We ran r²SCAN on As4Sc7Zr (I-42m) and found that its near-Fermi-level density of states (DOS, window half-width ≈ 0.4 eV) is 0.710 states/eV per atom. When O6Pb3Sn (R3) is calculated with r²SCAN, the directionally averaged hole effective mass (harmonic mean) is 1.184 m₀, the G_VRH is 14.59 GPa, the Hill Young's modulus EH is 36.98 GPa, the highest phonon frequency at q = 0 for the cell used in the calculation is 559.8 cm⁻¹, the Voigt-Reuss-Hill Poisson ratio ν_VRH is 0.267 and the longitudinal sound speed in the polycrystalline material is 2.492 km/s. We ran SevenNet-0 (machine-learned potential) on dicalcium silicate (Ca2SiO4) (Pbam) and found that its E_form is -2.8 eV/atom. Experiment gives Ca2SiO4 (phase not stated) a formation enthalpy of -539 kcal/mol (298 K). We ran GGA-PBEsol on cadmium thioaluminate (CdAl2S4) (P-42m) (using the MgAl2S4 cell parameters) and found that its lowest zone-center optical phonon frequency (negative if imaginary) is 81.57 cm⁻¹. We ran DSH on CdZn3SSe3 (P3m1) and found that its calculated bandgap energy is 2.4 eV. When AuCaGa6 (P4/mmm) is calculated with GGA-PBEsol, the lowest zone-center optical phonon frequency (negative if imaginary) is 33.82 cm⁻¹, the basal-plane ρe-ph at 300 K is 18.67 μΩ·cm, the c-axis electron-phonon resistivity at 300 K is 47.78 μΩ·cm, the electron-phonon mass enhancement parameter λ is 0.712 and the electronic mean free path at T = 300 K is 6.499 nm. When CdH6IrNa (F-43m) is calculated with PET-MAD-S 1.6 (machine-learned potential), the mean atomic volume is 9 Å³ per atom. We ran r²SCAN on Ge5Pb (P3m1) (remark: without LO-TO splitting) and found that its maximum zone-center phonon frequency (no LO-TO splitting) is 270 cm⁻¹. When CdI2-type hafnium diselenide is calculated with rVV10 (remark: doubtful), the lattice thermal conductivity parallel to c (300 K) is 1.737 W/m·K. When Si2V3W (Fmm2) is calculated with PET-OMAD-S (machine-learned potential) (remark: without LO-TO splitting), the maximum zone-center phonon frequency (no LO-TO splitting) is 521 cm⁻¹. When Lu3Sb2Se2Y (Cm) (using the YLu3Sb2Te2 cell parameters) is calculated with optPBE-vdW, the near-Fermi-level density of states (DOS, window half-width ≈ 0.2 eV) is 0.460 states/eV per atom. We ran HSE06 on Cu2Ge2YZr (P-6m2) and found that its mean atomic volume is 18 Å³ per atom. We ran GGA-PBEsol on MnPt2 (Immm) (remark: not the ground state) and found that its mean atomic volume is 14 Å³ per atom. We ran HSE06 on ordered In0.4Ga0.6As0.2P0.8 (R3m) and found that its calculated minimum direct energy gap is 1.065 eV. When TaIrPtAl (R3m) is calculated with MACE-MPA-0 (machine-learned potential) (remark: doubtful: it relaxed to a cell whose proportions differ from the given one's by over 8%), the highest phonon frequency at q = 0 for the cell used in the calculation is 315.7 cm⁻¹. When GaHf4P (I422) is calculated with r2SCAN+D3(BJ), the E_form is -0.9 eV/atom.